When Ba1 Ga3 Ir2 (space group No. 63) is calculated with r²SCAN, the energy of formation is -0.63 eV per atom.
When Pm2 Pr1 Rb3 Te6 (space group No. 12) is calculated with r2SCAN+rVV10, the energy of formation is -1.67 eV per atom.
When LiSc3Pu3S8 (space group R-3m) is calculated with r²SCAN, the energy of formation is -2.11 eV per atom.
We ran r²SCAN on B2 Fe5 Ga1 Ti2 (space group No. 127) and found that its energy of formation is -0.30 eV per atom.
When Cl7 S1 Ta3 (space group No. 8) is calculated with r2SCAN+rVV10, the energy of formation is -1.57 eV per atom.
When Mo2 O8 Po1 Rb1 (space group No. 15) is calculated with r²SCAN, the energy of formation is -1.88 eV per atom.
We ran r²SCAN on HfTi2Ni2Pd2As4 (space group Pm) and found that its energy of formation is -0.77 eV per atom.
When H6 Ir1 Pb1 Tl1 (space group No. 156) is calculated with r²SCAN, the energy of formation is -0.01 eV per atom.